| Formula | Case | Theory | Remark | Vacuum level (VL) offset of the +P face with respect to the −P face [eV] |
|---|---|---|---|---|
| free-standing (011) slab of polar orthorhombic (Pca21) ZrO₂ with 12 cation layers | polarization along c, per 38 Å² cell: 3 H₂O on each side, 1 H⁺ removed from the positive side and added to the negative side | r2SCAN+rVV10 | not checked against measurements; some molecules are loosely bound and turn easily; sensitive to the arrangement of H | -0.58 |